Computed values

Nb2Ir2SiGe (P-6m2) was studied in PET-OMat-S (machine-learned potential), where its C44 equals 95.13 GPa, its highest Γ-point phonon frequency of the simulation cell equals 334.7 cm^-1, its Poisson's ratio (Voigt–Reuss–Hill average) equals 0.306, its longitudinal wave velocity of the polycrystalline aggregate equals 5.513 km/s, its transverse elastic wave velocity in the polycrystal equals 2.914 km/s and its θD from the mean sound velocity equals 389.7 K.
Within r2SCAN meta-GGA, CaAg2Ge2 (I4/mmm) is found to have a DOS within ~0.4 eV of EF of 0.294 states/eV per atom.
Within GFN1-xTB (tight binding), B2AsP (P-4m2) (4:4 superlattice) is found to have a conduction-band effective mass of 0.36 m₀.
Sr2AlInBi4 (Pmma) (2:2 superlattice) was studied in HSE06 hybrid DFT, where its volume equals 30 Å³ per atom.
IrPtAl2 (R-3m) (4:4 superlattice) was studied in r2SCAN meta-GGA, where its crystallographic density Dx equals 13.16 g/cc, its mean nearest-neighbour distance equals 2.587 Å, its a-axis lattice constant equals 4.279 Å, its cell length c equals 42.13 Å, its average nearest-neighbor distance around Ir (CN = 8) equals 2.613 Å and its average nearest-neighbor distance around Pt (CN = 8) equals 2.637 Å.
Within PBEsol+D3(BJ), a sheet of Ga2TeSe (two layers, parallel, Se over a hollow) is found to have a binding energy per unit area between the two layers of 0.479 J m-2.
Sn2Zn2TeSSe2 (P3m1) (2:2 superlattice) was studied in r²SCAN+rVV10, where its volume equals 28 Å³ per atom.
TaCuNiPd (P21/m) (1:1 superlattice) was studied in r2SCAN meta-GGA, where its DOS within ~0.4 eV of EF equals 0.543 states/eV per atom.
Within r2SCAN meta-GGA, lithium metathioborate (I-42d) is found to have a formation energy of -0.9 eV per atom.
CoMoAs2 (P63/mmc) was studied in DFT (PBEsol), where its formation energy equals -0.3 eV per atom.
CdHgC2N4 (P-3m1) (3 + 3 superlattice) was studied in DFT (PBEsol), where its direction-averaged hole mass mh (harmonic mean) equals 1.459 m₀.
InGaAl2Sb2As2 (P222) (2 + 2 superlattice) was studied in DFT (PBEsol), where its formation energy equals 0.0 eV per atom.
Within AM05, Cr2Ga (I4/mmm) is found to have a DOS within ~0.4 eV of EF of 0.792 states/eV per atom.
Within r2SCAN meta-GGA, ordered Cr4In0.5Ga0.5 (P4/m) (1:1 superlattice) (remark: not the ground state; doubtful: two programs disagree under PBEsol) is found to have an imaginary part of the refractive index at 589 nm of 3.868.
NiSnBi2 (P3m1) was studied in DFT (PBEsol), where its volume equals 30 Å³ per atom.
Within GAM, SrCaPd2Ga (P2) (2:2 superlattice) is found to have a calculated energy band gap of 0.0 eV.
YAuCd (P4/mmm) was studied in r2SCAN meta-GGA, where its formation energy equals -0.6 eV per atom.
Ba2Zn4Si3Ge (Amm2) was studied in r2SCAN meta-GGA, where its calculated energy band gap equals 0.0 eV.
Within DFT-LDA, 1T-vanadium ditelluride (remark: doubtful: it includes the strain energy of another functional's geometry) is found to have a formation energy of -0.3 eV per atom.
SrGa3Al (I4mm) was studied in r2SCAN meta-GGA, where its DOS within ~0.4 eV of EF equals 0.219 states/eV per atom.
HfZrNb4N2 (P21/m) (2:2 superlattice) was studied in DFT (PBEsol), where its volume equals 15 Å³ per atom.
mercury(II) cyanamide (R-3m) was studied in r2SCAN meta-GGA, where its formation energy equals 0.5 eV per atom. In the lab, HgCN2 (phase not stated) shows a formation enthalpy of 276 kJ/mol (298 K).
yttrium platinum borocarbide (I4/mmm) was studied in r²SCAN+rVV10, where its volume equals 13 Å³ per atom.
MgZrNi4 (F-43m) was studied in PET-OMat-S (machine-learned potential), where its volume equals 13 Å³ per atom.